DFT results

Sr3CaMg6Ga2 intermetallic [R3m] by DFT (PBEsol) -> aggregate compressional wave velocity VP 4.375 km s⁻¹, transverse acoustic velocity vT in polycrystalline form 2.551 km s⁻¹, Debye temperature (elastic) 280.4 K
half-Heusler TiPtGe [F-43m] by DFT (PBEsol) -> aggregate compressional wave velocity VP 5.017 km s⁻¹, transverse acoustic velocity vT in polycrystalline form 2.529 km s⁻¹, Debye temperature (elastic) 326.6 K
Sc2Ru3In intermetallic [Cmmm] by DFT (PBEsol) -> aggregate compressional wave velocity VP 5.446 km s⁻¹, transverse acoustic velocity vT in polycrystalline form 2.827 km s⁻¹, Debye temperature (elastic) 374.2 K
MgSiAsP [I2_12_12_1] by DFT (PBEsol) -> aggregate compressional wave velocity VP 6.002 km s⁻¹, transverse acoustic velocity vT in polycrystalline form 3.133 km s⁻¹, Debye temperature (elastic) 372.6 K
zirconium aluminum gallium nitride Zr6Al2GaN3 [C2/m] by HSE06 hybrid DFT -> aggregate compressional wave velocity VP 6.683 km s⁻¹, transverse acoustic velocity vT in polycrystalline form 3.870 km s⁻¹, Debye temperature (elastic) 505.8 K
Ag4Mg2Si2Se5S3 [P1] by r2SCAN meta-GGA -> aggregate compressional wave velocity VP 4.049 km s⁻¹, transverse acoustic velocity vT in polycrystalline form 1.851 km s⁻¹, Debye temperature (elastic) 216.3 K
AgZnIn intermetallic [F-43m] by PET-OMAD-S (machine-learned potential) -> aggregate compressional wave velocity VP 3.055 km s⁻¹, transverse acoustic velocity vT in polycrystalline form 0.713 km s⁻¹, Debye temperature (elastic) 88.42 K
PdAu7 intermetallic [Fm-3m] by EAM (force field) -> aggregate compressional wave velocity VP 3.382 km s⁻¹, transverse acoustic velocity vT in polycrystalline form 1.284 km s⁻¹, Debye temperature (elastic) 169.7 K